First-principles data

* SbSe [P63/mmc]: revPBE (remark: doubtful) density of states within about 0.2 eV of the Fermi level 0.493 states/eV per atom, mean Fermi velocity 7.476 10⁵ m/s
* MnOTe [Imm2], +2% biaxial strain in the (001) plane: DFT (PBEsol) calculated band gap 0.00 eV
* MgCdHf2O6 [No. 146], +1.12% shear strain between [0001] and [11-20]: PBE0@PBE calculated smallest direct gap 6.139 eV
* LiScN2O7 [No. 5]: DFT (PBE) density 2.823 g/cm³, mean distance to the nearest neighbour 1.482 Å, lattice constant a 6.690 Å, lattice constant b 8.057 Å, lattice constant c 4.288 Å, β of the conventional cell 102.4 °
* ordered Cd0.8Zn0.2O [No. 87]: revPBE formation energy -1.06 eV per atom
* NbZr2CN2 [P3m1]: DFT (PBE) resistivity times mean free path, ρλ (along c) 11.03 10⁻¹⁶ Ω m²
* MnCoB2 [No. 119]: DFT (PBEsol) formation energy -0.49 eV per atom
* WHfV2O8 [No. 65], no spin: DFT-LDA density of states within about 0.4 eV of the Fermi level 0.703 states/eV per atom, energy relative to the ferromagnetic start 83.80 meV per V atom
* HFeSe2 [Cmcm]: DFT (PBEsol) (remark: doubtful) density of states within about 0.2 eV of the Fermi level 0.718 states/eV per atom
* PbGaSnH [P3m1]: DFT-LDA volume 19.9 Å³ per atom
* Ta4CrC5 [No. 166], -1.5% biaxial strain in the (10-10) plane: PET-OMat-S (machine-learned potential) volume 10.5 Å³ per atom
* ordered Sn0.75Si0.25O2 [No. 148], +2.4% biaxial strain in the (0001) plane: vdW-DF2 (remark: doubtful) hole mass (harmonic mean over directions) 2.311 m_e
* orthorhombic BaF2 [Pnma]: DFT (PBEsol) (remark: doubtful) hole mass (harmonic mean over directions) 2.146 m_e
* ordered Mg0.25Zn0.75O [No. 156], +1.6% biaxial strain in the (0001) plane: DFT (PBEsol) electron effective mass 0.19 electron masses
* Ga8Te2Se3S3 [No. 156]: MACE-MPA-0+D3(BJ) (machine-learned potential) shear modulus (Hill average) 19.48 GPa, Young's modulus (Hill average) 49.04 GPa, elastic constant C11 73.33 GPa, elastic constant C12 21.66 GPa, elastic constant C13 16.06 GPa, elastic constant C33 54.69 GPa
* TaNbO5 [No. 31], -1.5% biaxial strain in the (001) plane: DFT (PBEsol) lattice constant a 3.776 Å, lattice constant b 3.842 Å, lattice constant c 13.12 Å, density 6.173 g/cm³, mean distance to the nearest neighbour 1.893 Å, shortest distance from O to its first shell of neighbours 1.825 Å
* Sr2HfSnO6 [P4/mmm]: HSE06@PBE calculated band gap 5.00 eV
* PbSb2O6-type SrSb2O6 [P-31m]: GLLB-SC calculated smallest direct gap 5.648 eV
* FeAg3 [No. 221]: r²SCAN+rVV10 (remark: not the ground state; doubtful: it includes the strain energy of another functional's geometry) formation energy 0.37 eV per atom
* MnS [No. 225]: PBE+D2 (remark: not the ground state) magnetic moment 2.16 μB per atom
* Al4Te2SeS [No. 156]: PBE0@PBE calculated smallest direct gap 2.593 eV
* MgSiAs2 [P3m1]: PET-OMAD-S (machine-learned potential) volume 23.9 Å³ per atom
* Mg2CdPbO4 [P4mm]: DFT-LDA calculated band gap 0.20 eV
* In2AlP2Sb [I-4m2]: HSE06 hybrid DFT calculated band gap 1.01 eV
* NbMo [No. 221]: PET-OMat-S (machine-learned potential) formation energy -0.09 eV per atom
* KRbFBr [No. 47], at 1 GPa: DFT (PBE) calculated smallest direct gap 4.729 eV
* Ho4Ni3Ge12 [Pmm2]: DFT (PBE) volume 18.6 Å³ per atom
* β-GaAlO3 [C2/m], +1.2% biaxial strain in the (010) plane: DFT (PBE) electron effective mass 0.31 electron masses
* ordered Sc0.5In0.5N [No. 12], -1.6% biaxial strain in the (001) plane: PET-OMAD-S (machine-learned potential) volume 11.6 Å³ per atom
* Cs2SnBr3I3 [No. 42]: PET-OMat-S (machine-learned potential) volume 44.7 Å³ per atom
* SrLaAlO4 [I4mm]: DFT (PBE) calculated band gap 3.13 eV
* Ta8C5 [No. 166], +3% uniaxial strain along [0001]: r2SCAN meta-GGA calculated band gap 0.00 eV